Computed values

When the (11-20) surface of CdZnSe2 (space group P3m1) (6.3 Å film) is calculated with HSE06@PBE, the ionization potential (IP) is 6.49 eV.
When AuCuSnBi (space group P3m1) is calculated with DFT (PBE), the enthalpy of formation is -0.05 eV/atom.
We ran DFT (PBEsol) on V_{Al}⁰ (site 5 of 5) in ordered W0.5Mo0.5Al5 (space group P312) (36-atom cell, μi = μi(pure element)) (remark: doubtful: it includes the strain energy of another functional's geometry) and found that its energy of formation is 2.10 eV.
When lutetium oxyfluoride(0001) (space group R-3m) (t_film = 12.4 Å) is calculated with DFT (PBEsol), the ionization potential (IP) is 6.53 eV.
We ran PBE+D2 on a neutral Ga interstitial in In3Ga2AlP6 (space group P3m1) (36-atom cell) (remark: doubtful) and found that its theoretical width of the largest electronic gap close to EF is 0.575 eV.
We ran DFT (PBE) on PbSbAsO6 (space group P312) and found that its density is 6.472 g/cm^3, its average nearest-neighbor distance is 1.977 Å, its a is 5.186 Å, its lattice constant c is 5.505 Å, its average distance d_avg from As to the 6 nearest atoms is 1.884 Å and its average distance d_avg from Sb to the 6 nearest atoms is 2.017 Å.
When a thin (001)-oriented layer of Zr2Ag (around 12 angstroms thick, outermost zirconium swapped out for titanium) is calculated with DFT (r2SCAN), the work function is 4.04 eV.
When Nb_{V}⁰ in TaNbVN3 (space group P3m1) (24-atom cell, μi = μi(pure element)) is calculated with DFT (PBE) (remark: doubtful: it includes the strain energy of another functional's geometry), the energy of formation is 0.22 eV.
We ran PET-OMAD-S (machine-learned potential) on Al2GaSb3 (space group Cc) and found that its enthalpy of formation is -0.11 eV/atom.
When the (001) surface of LiAgF4 (space group P21/c) (8.1 Å film) is calculated with DFT (PBEsol), the electron affinity χ is 7.64 eV.
When a neutral C vacancy (next to 1 Hf, 2 Nb and 3 Ta) in HfTa2NbC4 (space group P2/m) (32-atom cell) is calculated with DFT (PBEsol), the D(E) averaged from about 0.4 eV below to about 0.4 eV above EF is 0.285 states/eV per atom.
When Sb_{Ge} in ordered Ge1.5Si1.5N4 (space group R3) (1 in every 6 substituted) is calculated with PW91 (remark: doubtful), the total magnetization of the cell is 0.184 μ_B and the maximum local spin moment is 0.039 μ_B.
When Y2Sc6AlGaN10 (space group P1) is calculated with DFT (PBEsol), the ΔE_mix vs. Cm YSc3AlN5 and Cm YSc3GaN5 is 0.554 meV per atom.
We ran DFT (PBE) on Ga2Al2N3As (space group P3m1) and found that its a is 3.351 Å and its lattice constant c is 11.35 Å.
We ran DFT (PBE) on As_{S} (next to 2 Hf and 1 Zr) in a sheet of HfZrS2Te2 (1 in every 12 substituted) (remark: doubtful: the k-mesh, or the interpolation on it, may be too coarse) and found that its work function is 5.00 eV.
We ran RPBE on V_{N}⁰ (site 2 of 2) in Ti4CN3 (space group P-3m1) (32-atom cell, μi = μi(pure element)) (remark: doubtful: it includes the strain energy of another functional's geometry) and found that its energy of formation is 2.69 eV.
We ran DFT (PBEsol) on Al2CoNi (space group P4/mmm) and found that its atomic volume is 11.5 Å³ per atom.
When C substituting for P in B2NP (space group R3m) (1 in 7) is calculated with DFT (PBE) (remark: doubtful: it includes the strain energy of another functional's geometry), the substitution energy is -0.72 eV.
When the (001) surface of Ta2O5 (space group C2/m) (13.8 Å film) is calculated with MACE-MPA-0 (machine-learned potential), the γ_surf is 0.81 J/m².
When Mn2ZnAl(110) (space group P4/mmm) (t_film = 7.7 Å) is calculated with DFT (PBEsol) (remark: doubtful: it includes the strain energy of another functional's geometry), the γ_surf is 2.03 J/m².
We ran DFT (PBE) on GaAl2As3 (space group P3m1) and found that its a is 4.054 Å and its lattice constant c is 20.00 Å.
When Fe2Ni3(100) (space group C2/m) (t_film = 7.2 Å) is calculated with DFT (PBEsol), the γ_surf is 2.74 J/m².
We ran RPBE on alumina(11-20) (space group R-3) (t_film = 9.6 Å) (remark: doubtful: it includes the strain energy of another functional's geometry) and found that its γ_surf is 1.40 J/m². When Al2O3 (phase not stated) is measured, the mean surface energy is 0.905 J/m² (face).
When body-centered cubic molybdenum(110) (t_film = 8.8 Å) is calculated with revPBE, the D(E) averaged from about 0.2 eV below to about 0.2 eV above EF is 0.941 states/eV per atom.
We ran PET-MAD-S 1.6 (machine-learned potential) on zinc-blende silicon carbide(110) (6.2 Å thick hydrogen-passivated film) and found that its E_surf with the bulk solid and H2 molecules as reference states is 0.072 J/m².
We ran BLYP on the (110) surface of zinc-blende InSb (space group F-43m) (11.7 Å film) and found that its ionization potential (IP) is 4.30 eV. Measurements on it find an ionisation energy of 4.84 eV (single crystal, (110) face, 1x1 surface).
When A-type scandium oxide(0001) (t_film = 11.1 Å) is calculated with PW91, the electron affinity χ is 3.14 eV.
We ran DFT (PBEsol) on trirutile-type MgBi2O6(100) (t_film = 9.7 Å) and found that its electron affinity χ is 7.19 eV.
When V_{S}⁰ (site 1 of 3) in ordered WS1.5Se0.5 (space group Pmm2) (24-atom host supercell) is calculated with PBE+D3(BJ), the average displacement of first-nearest-neighbor atoms away from the defect site is -0.046 Å and the maximum displacement of a host atom from its unrelaxed position is 0.078 Å.
When SnGe3O8 (space group P2) is calculated with DFT (PBEsol), the static dielectric constant κ is 14.7.
When MgZnHf4N6I2 (space group I4/mmm) is calculated with rev-vdW-DF2 (remark: doubtful), the D(E) averaged from about 0.4 eV below to about 0.4 eV above EF is 0.205 states/eV per atom.
When Ga2GeTe(11-20) (space group R3m) (t_film = 6.2 Å) is calculated with r2SCAN+D3(BJ), the electron affinity χ is 4.79 eV.